Task: estimate the r2SCAN+rVV10 result for the reaction P-O + HBr → P-Br + H-O of one molecule with one P-O bond in B- and P-doped silica glass with B:P:Si = 3:2:14 (simulated as Si28B6P4O75) (one representative bond, r = 1.56 Å, attacked atom P (neighbors O ×4), leaving atom O (neighbors P ×1, Si ×1, bond angle 143°)) (remark: this method missed its lab check on reaction energies; the glass is a bond-switching model; other bonds change too; includes a lasting rearrangement of the glass).
Answer: ΔE_r with respect to the isolated gas molecule and the empty glass host (exothermic if < 0) 1.05 eV

Task: estimate the rev-vdW-DF2 result for the dissociation of Ir(acac)(CO)* into Ir(CO)* and acac* on the Ir(100) surface (acac: acetylacetonate) (remark: this method puts whole depositions too far uphill).
Answer: energy of reaction with all species adsorbed separately -0.05 eV

Task: estimate the r2SCAN+rVV10//rev-vdW-DF2 result for CH3CH2I* dissociation to CH3CHI* + H* on CO/Ru(0001) with 9.8 CO species/nm² (slab cell with a surface area of 1.02 nm²) (remark: not checked against measurements; an adsorbed state may be short-lived).
Answer: energy of reaction with all species adsorbed separately 0.78 eV

Q: What does optB88-vdW//rev-vdW-DF2 give for the reaction Si2H6* → 2 SiH3* on Ni/Si-terminated NiSi(111) precovered with 0.6 iPr-dad per nm² (1.54 nm² cell, iPr-dad: 1,4-diisopropyl-1,4-diazabutadiene) (remark: not checked against measurements; an adsorbed state may be short-lived)?
A: The energy of reaction with all species adsorbed separately is -1.63 eV.

Task: estimate the RPBE//r2SCAN+rVV10 result for the etch step (*Ge)2GeBr2 → the surface without it + GeBr2(g) (GeBr2 leaving; once the site has reacted with 1 HBr) on Ge(111), with one Br on each top Ge atom (1.25 nm² cell) (remark: r2SCAN+rVV10 missed its lab check on desorption; includes the relief of any strain from the step before; includes the strain of a crowded layer).
Answer: ΔE for the reaction giving separated products -2.03 eV and desorption energy of the gas-phase product -0.24 eV

Task: estimate the rev-vdW-DF2//r2SCAN+rVV10 result for the etch step (*Si)2(*SiH)CH + H(g) → (*Si)(*SiH)CH2 + *Si• (H• breaking the C-Si back bond, from the C side; C in place of the reacting Si atom) on Si(100)-(2×1):H with one H per dimer atom (A_cell = 1.18 nm²) (remark: not checked against measurements).
Answer: E(product) − E(separated reactants) -1.58 eV

Q: What does rev-vdW-DF2 give for the reaction CHCHCCCHCHCC* + O* → CCHCCCHCHCC* + OH* on Rh(100) (remark: not checked against measurements)?
A: The energy of reaction with all species adsorbed separately is 0.07 eV.

Q: What does optB88-vdW//rev-vdW-DF2 give for the reaction Al(N(CH3)2)3* + ZrI4* → Al(N(CH3)2)3I* + ZrI3* on Al-terminated D023-ZrAl3(110) (remark: this method puts whole depositions too far uphill)?
A: The energy of reaction with all species adsorbed separately is 0.64 eV.